{"formula": "β-InSe", "sg": "P63/mmc", "case": "+2% uniaxial strain along [1-100], other dimensions held", "xc": "r²SCAN+D3(BJ)", "softest optical mode frequency at q = 0 (negative if unstable) [1/cm]": 15.51}
{"formula": "BaFeZnF6", "sg": "P312, No. 149", "xc": "MACE-MPA-0 (machine-learned potential)", "softest optical mode frequency at q = 0 (negative if unstable) [1/cm]": 59.68}
{"formula": "CaLiSb", "sg": "I4/mmm, No. 139", "xc": "PET-OMAD-S (machine-learned potential)", "softest optical mode frequency at q = 0 (negative if unstable) [1/cm]": 62.77}
{"formula": "CdY3N", "sg": "Pmmm, No. 47", "xc": "HSE12s", "softest optical mode frequency at q = 0 (negative if unstable) [1/cm]": 61.31}